Calculated properties

Calculations on Fr3VCl6·4H2O in No. 71 with hybrid DFT (HSE06) yield a computed least direct gap of 3.51 eV and a computed band gap with spin-orbit coupling of 3.49 eV.
Calculations on CsSnF5 in No. 123 with DFT (r2SCAN) yield a distance to the next valence band of 0.34 eV.